Calculated properties

Cp adsorbates on CoSi$_2$(111) with Si termination, 1.49 nm² cell by RPBE//rev-vdW-DF2 (remark: not checked against measurements) => E$_{form}$ per adsorbate (mean, 5.4 nm⁻², reference states CH$_4$(g), H$_2$(g)) 7.84 eV
clean Ge(001)-2×1, with its top layer of Si, reaction SiH3CH3(g) → SiH2CH3* + H* (dissociative adsorption) at the two atoms of one dimer (bare Si and bare Si), 2.56 nm² cell by transition-state theory on RPBE//r2SCAN+rVV10 (remark: r2SCAN+rVV10 missed its lab check on barriers) => log10 of the reaction rate per free site in s⁻¹ from the gas at 1 Torr and 300 °C -1.3, log10 of the reaction rate per free site in s⁻¹ from the gas at 1 Torr and 400 °C -0.8, log10 of the reaction rate per free site in s⁻¹ from the gas at 1 Torr and 500 °C -0.4
CH$_3$CH$_2$I_ads on iridium (111) by rev-vdW-DF2 (remark: this method missed its lab check on binding energies) => free energy of adsorption with harmonic vibrational contributions at 200 °C and 10 Pa 0.05 eV, free energy of adsorption with harmonic vibrational contributions at 300 °C and 10 Pa 0.30 eV, free energy of adsorption with harmonic vibrational contributions at 400 °C and 10 Pa 0.54 eV
atomic H adlayer on Si-terminated Mo$_3$Si(110), 1.35 nm² cell by r2SCAN+rVV10//rev-vdW-DF2 (remark: not checked against measurements; at best metastable in rev-vdW-DF2) => E$_f$ per adsorbate at 20.7 nm⁻² (average, referenced to H$_2$(g)) -0.16 eV
amorphous Si$_3$N$_4$ with surface densities of 4.3 NH$_2$ and 4.3 NH per nm², reaction N-H* + Ru(tmm)(CO)3 → N-Ru(CO)3(tmm·H)* (Ru(tmm)(CO)3 = tricarbonyl(trimethylenemethane)ruthenium) at a full inhibitor layer of trichloro(propyl)silane (bound by Si(nPr)Cl3 + H* → SiC3H7Cl2* + HCl; 2.6 per nm²), less one molecule per cell,, 1.16 nm² cell, gas at 10 Pa by transition-state theory on ωB97M-V//r2SCAN+rVV10 (remark: not checked against measurements; from a constrained structure, not a true saddle; its edge-sharing tetrahedra may be unusually reactive; one patch of a glass that a learned potential made; the slab has a lower form; the true top may be higher; with estimated vibrations) => log10 of the rate constant from the adsorbed state in s⁻¹ at 250 °C -1.6
HfZrO4 [Pc], interstitial N, polar orthorhombic phase, Hf and Zr in alternate (001) planes, charge -3, on the O site with 2 Zr at 2.04 to 2.16 Å and 1 Hf at 2.13 Å, atom: O with 1 Hf at 2.07 Å, 3 Zr at 2.12 to 2.67 Å, 1 N at 2.32 Å and 5 O at 2.38 to 2.66 Å, part of the defect by HSE06 ΔSCF on r2SCAN geometries (remark: such values missed their lab check; metastable, as the same atoms form a lower defect) => O 1s XPS chemical shift vs. the mean of all oxygen sites in the defect-free crystal -1.41 eV
F-terminated bixbyite Y$_2$O$_3$(111) (3.1 F nm⁻²), reaction Y(acac)* + F* + Hacac(g) → Y(acac)2* + HF(g) at a top Y atom (originally bonded to 3 O and 3 F), 1.94 nm² cell by r2SCAN+rVV10 (remark: not checked against measurements; a state may be metastable) => ΔE$_{rxn}$ for the ligand-uptake step 0.22 eV
a-Zn$_2$SiO$_4$, reaction Si-O + H2O → Si-OH + H-O of one molecule with one Si-O bond, at one 1.65 Å bond picked as typical, with the attacked Si bonded to 4 O, and the leaving O to 1 Si and 2 Zn at angles of 117° and 134° to the bond by r2SCAN+rVV10 (remark: barely checked against measurements; a learned potential made the glass; other bonds change too; probably about 0.2 eV too low, to judge by coupled cluster on molecules; the search is unsure in glasses with a metal; the highest of 2 saddles) => barrier height ΔE‡ relative to the infinitely separated molecule and glass 1.49 eV
Si(100)-(2×1), with one NH2 and one H on each dimer, and every NH2 on the same side of the row, etch step (*Si)2(*SiH)Si(NH2) + HF(g) + H2O(g) → (*Si)2SiF(NH2) + *SiH2 + H2O(g) (HF breaking the Si-Si dimer bond, with H2O as the proton's relay), 1.18 nm² cell by r2SCAN+rVV10 => Si-F distance at the transition state (a bond that the reaction forms) 1.87 Å, O-H distance at the transition state (a bond that the reaction forms) 1.07 Å, Si-H distance at the transition state (a bond that the reaction forms) 2.05 Å, scissile F–H bond length in the transition structure 1.34 angstrom, scissile O–H bond length in the transition structure 1.10 angstrom, TS bond distance of the Si–Si bond cleaved in the reaction 3.04 angstrom
gaseous CH2FCHF2⁺, doublet, cation of: 1,1,2-trifluoroethane by ωB97X-D3(BJ) => Hirshfeld spin on the CH unit 0.30
the reaction CH3CHCH2* → CH3CHCH* + H* on Al-terminated γ-TiAl(110) by harmonic transition-state theory on RPBE//rev-vdW-DF2 => log10(k$_f$/s⁻¹) at 200 °C 2.9, log10(k$_f$/s⁻¹) at 300 °C 4.3, log10(k$_f$/s⁻¹) at 400 °C 5.3, log₁₀(k_−1/s⁻¹), reverse step, per site with θ = 1 for each reacting adsorbate, T = 300 °C 4.3, log10 of the reactive sticking coefficient at 300 °C -12.5
clean TiN(100) surface after uptake of 5.6 Cl atoms/nm², 0.71 nm² cell by r2SCAN+rVV10 => E$_{vac}$ − E$_F$ 5.92 eV, modification-induced work function change, ΔΦ 3.12 eV
NiZnSb [F-43m], (110) top surface, current in that plane and perpendicular to [1-10], single crystal with fully diffuse surfaces by r2SCAN + a Boltzmann size-effect model (remark: not checked against measurements; its bulk resistivity comes from a calculation that missed its lab check) => electrical resistivity at T = 295 K for a square cross-section interconnect line with 5 nm width 24.1 micro-ohm cm, electrical resistivity at T = 295 K for a square cross-section interconnect line with 10 nm width 16.2 micro-ohm cm, electrical resistivity at T = 295 K for a square cross-section interconnect line with 20 nm width 11.9 micro-ohm cm
4H-silicon carbide [P6$_3$mc, no. 186], defect pair of an interstitial hydrogen atom and phosphorus replacing silicon (H$_\text{i}$–P$_\text{Si}$), on the quasi-cubic site of Si, net spin 0 μB at charge +2 and 1 μB at charge +1, in a metastable form at charge +1 by HSE06 hybrid DFT (remark: one charge is never the lowest (negative U); it has rearranged away from the named sites; the pair isn't bound at some charges; from an extrapolated curve; such values missed their lab check) => ΔE$_{rel}$ at q = +1, initial geometry q = +2 0.86 eV
gaseous Mo2Cl10 in the saturated vapor over solid Mo2Cl10, molecular crystal, space group C2/m, 3 formula units per primitive cell by r2SCAN-D4//rev-vdW-DF2 (remark: the same calculation in rev-vdW-DF2 missed its lab check on differences between like compounds; melting and decomposition are ignored; the crystal's vibrations may need more k-points; the crystal's electronic state is unsure) => mole fraction at the temperature giving a vapor pressure of 1 Torr 0.00014
gas-phase ion-pair formation e⁻ + AlH(OEt) → Al(OEt)⁺ + H⁻ + e⁻ by ωB97M-V//ωB97X-D3(BJ) (remark: not checked against measurements) => thermodynamic threshold energy at 0 K 9.27 eV